[r2SCAN+D3(BJ)] ZrTiP2Cl2, sheet (remark: doubtful): EA = 4.84 eV
[HSE03] Mg4SiGe [P4/mmm], (101) surface, 7.2 Å film: EA = 2.56 eV
[HSE06] BiSbSeTe2, sheet: EA = 4.28 eV
[PBEsol] ordered In0.5Ga0.5Sb (11-20) surface [No. 156], 6.7 Å film: EA = 4.46 eV
[LDA] ordered SnS1.25Se0.75 [No. 156], sheet, 1 layer (remark: doubtful): EA = 5.49 eV
[HSE06] MoSTe, Se substituting for S in a sheet, 1 in 12 (remark: doubtful): EA = 3.30 eV
[PBEsol] ordered Cd0.6Hg0.4Se (100) surface [No. 119], 6.5 Å film: EA = 4.43 eV
[LDA] MoSSe [No. 186], sheet, 3 layers (remark: doubtful): EA = 3.90 eV
[HSE06@PBE] HfSnSe4 [No. 12], sheet, 2 layers: EA = 4.96 eV
[r2SCAN] CuPt-ordered In0.5Ga0.5P (11-20) surface [No. 160], 6.0 Å film: EA = 4.79 eV
[HSE06@PBE] ordered Mg0.5Zn0.5O (11-20) surface [No. 156], 8.2 Å film: EA = 3.44 eV
[LDA] chalcopyrite AgGaS2 [I-42d], (110) surface, 10.0 Å film: EA = 4.57 eV
[r2SCAN+rVV10] YScN2, (100) film, about 8 Å thick ({110} on the underlying cubic axes): EA = 2.70 eV
[HSE06] TiSiC2 [P3m1], (11-20) surface, 8.0 Å film: EA = 3.08 eV
[PBEsol] ordered GaP0.5Sb0.5 (100) surface [No. 31], 6.2 Å film: EA = 4.63 eV
[HSE06@PBE] SrHBr (100) surface [No. 129], 8.4 Å film: EA = 1.30 eV
[HSE06] ordered MgS0.5Se0.5 (11-20) surface [No. 156], 8.3 Å film: EA = 3.03 eV
[optB86b-vdW] Bi2Sb2SeTe5 [No. 8], sheet, 1 layer (remark: doubtful): EA = 4.52 eV
[PBE+D4] B4 ZnO (10-10) surface, 11.4 Å film: EA = 4.96 eV; vs measured: electron affinity = 4.6 eV (single crystal, (10-10) face, sputtered and annealed, extrapolated to time zero after annealing, ARUPS)
[LDA] alpha-PbO2-type TiO2 (001) surface, 7.3 Å film: EA = 4.78 eV; vs measured: TiO2 (phase not stated): electron affinity = 4.1 eV
[LDA] Sb2Te3 [No. 166], sheet, 2 layers: EA = 4.55 eV
[LDA] rh-In2O3 (0001) surface, 4.9 Å film: EA = 4.68 eV; vs measured: In2O3 (Ia-3): electron affinity = 4.5 eV
[rev-vdW-DF2] ordered W0.5Mo0.5Se2 [No. 12], sheet, 3 layers: EA = 4.03 eV
[HSE06] YSc2N3 (010) surface [No. 71], 7.0 Å film: EA = 2.66 eV
[HSE06] In5GaSe6, neutral Ga_Se defect (site 5 of 6) in a sheet, 36-atom cell (remark: doubtful): EA = 4.87 eV
[LDA] Al2PAs [P3m1], (11-20) surface, 7.8 Å film: EA = 4.13 eV
[HSE06@PBE] paraguanajuatite (Bi2Se3), sheet, 2 layers: EA = 4.94 eV
[PBE] HfSiC2 (11-20) surface [No. 156], 8.3 Å film: EA = 2.92 eV
[r2SCAN+rVV10] ordered MoS1.5Te0.5 [No. 11], sheet, 1 layer (remark: doubtful): EA = 3.59 eV
[PBEsol] ordered Sn0.25Si0.25Ge0.5 (110) surface [No. 122], 6.3 Å film, hydrogen-capped: EA = 3.52 eV
[WC] SnGeSi4 [Imm2], (010) surface, 18.0 Å film, hydrogen-capped: EA = 3.76 eV
[PBE] hexagonal Gd2O3 (0001) surface, 6.0 Å film: EA = 2.98 eV; vs measured: Gd2O3 (Ia-3): electron affinity = 2.5 eV